crystal  space group  case  lab value  functional  remark  result
ordered AlP0.4As0.6  I-4m2  -  -  r²SCAN  without LO-TO splitting  ω_max(Γ) 451 cm^-1
Ca2MgRh3  R-3m  -  -  TPSS  doubtful: the average over energy may be far from the value at the Fermi level itself, and can even change the other way  density of states within about 0.4 eV of the Fermi energy 0.896 states/eV per atom
LaMg3Sc2  P4/mmm  -  -  GGA-PBEsol  -  single-crystal elastic constant C33 56.03 GPa; single-crystal elastic constant C44 43.54 GPa; free-carrier plasma energy averaged over all directions 2.747 eV; ab-plane unscreened plasma frequency 2.961 eV; ħω_p,c 2.260 eV; (ρλ)_avg over directions 19.65 10⁻¹⁶ Ω m²
CuSiY  P4/nmm  -  -  r²SCAN  -  room-temperature resistivity 35.4 μΩ·cm
Pd3Pt6Sc2Y  C2/m  -  -  r²SCAN  -  ΔH_f -1.03 eV/atom
BeCN2  I-4m2  +2% [001] uniaxial strain  -  DFT-LDA  -  calculated minimum direct band gap 3.607 eV
CdP2Si chalcopyrite  -  biaxial ε_∥ = +1%, (100) plane  unstrained CdP2Si (chalcopyrite, I-42d): smallest direct gap = 2.71 eV (90 K, thermoreflectance)  optB88-vdW  -  calculated minimum direct band gap 1.522 eV
ZnSnSSe  Cm  -  -  r²SCAN  -  ΔH_f -0.54 eV/atom